With r2SCAN meta-GGA, we obtain for Ge3Ir2La3 (space group Cmcm) a field gradient Vzz (Ir) of 21.1 ×10²¹ V/m², a field gradient's asymmetry (Ir) of 0.01, a quadrupole coupling size (Ir) of 415 MHz and a highest NQR line (Ir) of 208 MHz.
Calculations on AuCu4Ge3La2 (space group P-4m2) with r2SCAN meta-GGA yield a field gradient Vzz (Au) of 23.3 ×10²¹ V/m² and a field gradient's asymmetry (Au) of 0.00.
With r2SCAN meta-GGA, we obtain for CaMg9Pt2 (space group I4_1/amd) a field gradient Vzz (Pt) of -6.13 ×10²¹ V/m² and a field gradient's asymmetry (Pt) of 0.77.
With r²SCAN+rVV10, we obtain for BaAuTe2 (space group I-42d) a field gradient Vzz (Ba) of -0.28 ×10²¹ V/m², a field gradient Vzz (Au) of 14.1 ×10²¹ V/m² and a field gradient's asymmetry (Au) of 0.00.
Calculations on Au2CrPd8 (space group C2/m) with r2SCAN meta-GGA yield a field gradient Vzz (Au) of -1.01 ×10²¹ V/m² and a field gradient's asymmetry (Au) of 0.59.
With r2SCAN meta-GGA, we obtain for Na4AuPu3S8 (space group C2/m) a field gradient Vzz (Au) of 6.68 ×10²¹ V/m², a field gradient's asymmetry (Au) of 0.39, a quadrupole coupling size (Au) of 88.3 MHz and a highest NQR line (Au) of 45.3 MHz.
With r2SCAN meta-GGA, we obtain for InPt2Zn (space group P4/mmm) a field gradient Vzz (Pt) of 8.08 ×10²¹ V/m² and a field gradient's asymmetry (Pt) of 0.00.
With r2SCAN meta-GGA, we obtain for Au2CaIn (space group P6_3/mmc) a field gradient Vzz (Au) of -2.52 ×10²¹ V/m² and a field gradient's asymmetry (Au) of 0.00.
With r2SCAN meta-GGA, we obtain for Ir4Si3Sr (space group P4/mmm) a field gradient Vzz (Ir) of 6.05 ×10²¹ V/m² and a field gradient's asymmetry (Ir) of 0.03.
With r2SCAN meta-GGA, we obtain for CaPtSiZn2 (space group Imm2) a field gradient Vzz (Pt) of -4.94 ×10²¹ V/m² and a field gradient's asymmetry (Pt) of 0.96.
Calculations on Rh2Pd2Pt (space group Cmcm) with r2SCAN meta-GGA yield a field gradient Vzz (Pt) of -1.21 ×10²¹ V/m² and a field gradient's asymmetry (Pt) of 0.09.
Calculations on Pd2PtY8 (space group C2/m) with r2SCAN meta-GGA yield a field gradient Vzz (Pt) of -6.12 ×10²¹ V/m² and a field gradient's asymmetry (Pt) of 0.97.
With r2SCAN meta-GGA, we obtain for IrN2Zr4 (space group Cmcm) a field gradient Vzz (Ir) of 35.1 ×10²¹ V/m², a field gradient's asymmetry (Ir) of 0.54, a quadrupole coupling size (Ir) of 693 MHz and a highest NQR line (Ir) of 363 MHz.
With r²SCAN+rVV10, we obtain for Br6OsPb (space group C2/c) a field gradient Vzz (Os) of 25.4 ×10²¹ V/m², a field gradient's asymmetry (Os) of 0.21, a quadrupole coupling size (Os) of 527 MHz and a highest NQR line (Os) of 265 MHz.
With r2SCAN meta-GGA, we obtain for PdAuGe2 (space group P-3m1) a field gradient Vzz (Au) of -14.8 ×10²¹ V/m² and a field gradient's asymmetry (Au) of 0.00.
With r2SCAN meta-GGA, we obtain for BaHg2F6 (space group P-31m) a field gradient Vzz (Hg) of 7.80 ×10²¹ V/m² and a field gradient's asymmetry (Hg) of 0.00.
Calculations on NaLi3U2S6 (space group C2/m) with r2SCAN meta-GGA yield a field gradient Vzz (Na) of -0.21 ×10²¹ V/m², a field gradient's asymmetry (Na) of 0.97, a quadrupole coupling size (Na) of 0.517 MHz and a highest NQR line (Na) of 0.297 MHz.
Calculations on AuNpRbTe3 (space group Cmcm) with r²SCAN+rVV10 yield a field gradient Vzz (Au) of -5.67 ×10²¹ V/m² and a field gradient's asymmetry (Au) of 0.10.
With r²SCAN+rVV10, we obtain for Ba8IrPt3 (space group R-3m) a field gradient Vzz (Ir) of -2.63 ×10²¹ V/m², a field gradient's asymmetry (Ir) of 0.00, a quadrupole coupling size (Ir) of 51.9 MHz, a highest NQR line (Ir) of 25.9 MHz, a field gradient Vzz (Pt) of -5.26 ×10²¹ V/m² and a field gradient's asymmetry (Pt) of 0.27.
With r2SCAN meta-GGA, we obtain for AuGa2Ir2 (space group P4/mbm) a field gradient Vzz (Ir) of -10.8 ×10²¹ V/m², a field gradient's asymmetry (Ir) of 0.79, a quadrupole coupling size (Ir) of 213 MHz, a highest NQR line (Ir) of 117 MHz, a field gradient Vzz (Au) of 11.0 ×10²¹ V/m² and a field gradient's asymmetry (Au) of 0.00.
Calculations on Sr2AuGa2 (space group C2/m) with r2SCAN meta-GGA yield a field gradient Vzz (Au) of 36.2 ×10²¹ V/m², a field gradient's asymmetry (Au) of 0.31, a quadrupole coupling size (Au) of 479 MHz and a highest NQR line (Au) of 243 MHz.
With r²SCAN+rVV10, we obtain for IrS6Sb3 (space group P2_1/m) a field gradient Vzz (Ir) of -12.4 ×10²¹ V/m², a field gradient's asymmetry (Ir) of 0.81, a quadrupole coupling size (Ir) of 244 MHz and a highest NQR line (Ir) of 135 MHz.
Calculations on AuSe (space group C2/c) with r2SCAN meta-GGA yield a field gradient Vzz (Au) of -29.1 ×10²¹ V/m², a field gradient's asymmetry (Au) of 0.82, a quadrupole coupling size (Au) of 385 MHz and a highest NQR line (Au) of 213 MHz.
Calculations on Ca2Ga3Pt (space group Cm) with r2SCAN meta-GGA yield a field gradient Vzz (Pt) of 13.6 ×10²¹ V/m² and a field gradient's asymmetry (Pt) of 0.75.
Calculations on PaPt2Zn (space group R-3m) with r2SCAN meta-GGA yield a field gradient Vzz (Pt) of 11.5 ×10²¹ V/m² and a field gradient's asymmetry (Pt) of 0.00.
Calculations on AuInO4Ra2 (space group P4/mmm) with r2SCAN meta-GGA yield a field gradient Vzz (Au) of -51.0 ×10²¹ V/m², a field gradient's asymmetry (Au) of 0.00, a quadrupole coupling size (Au) of 675 MHz and a highest NQR line (Au) of 338 MHz.
With r2SCAN meta-GGA, we obtain for CaIrSi2Zn (space group I-4m2) a field gradient Vzz (Ir) of -12.1 ×10²¹ V/m² and a field gradient's asymmetry (Ir) of 0.00.
With r2SCAN meta-GGA, we obtain for La2Pd3AuGe4 (space group P-4m2) a field gradient Vzz (Au) of -4.82 ×10²¹ V/m² and a field gradient's asymmetry (Au) of 0.00.
Calculations on AgF3Hg (space group R3c) with r2SCAN meta-GGA yield a field gradient Vzz (Hg) of 15.1 ×10²¹ V/m², a field gradient's asymmetry (Hg) of 0.00, a quadrupole coupling size (Hg) of 142 MHz and a highest NQR line (Hg) of 70.8 MHz.
With r2SCAN meta-GGA, we obtain for Pt2Rh4V (space group C2/m) a field gradient Vzz (Pt) of 2.04 ×10²¹ V/m² and a field gradient's asymmetry (Pt) of 0.09.
With r2SCAN meta-GGA, we obtain for IrRh2Y3 (space group P-3m1) a field gradient Vzz (Ir) of 0.44 ×10²¹ V/m², a field gradient's asymmetry (Ir) of 0.00, a quadrupole coupling size (Ir) of 8.70 MHz and a highest NQR line (Ir) of 4.35 MHz.
With r2SCAN meta-GGA, we obtain for Al2Ca3Pt6 (space group Im-3m) a field gradient Vzz (Ca) of 4.56 ×10²¹ V/m², a field gradient's asymmetry (Ca) of 0.00, a quadrupole coupling size (Ca) of 4.50 MHz, a highest NQR line (Ca) of 0.965 MHz, a field gradient Vzz (Pt) of 32.3 ×10²¹ V/m² and a field gradient's asymmetry (Pt) of 0.21.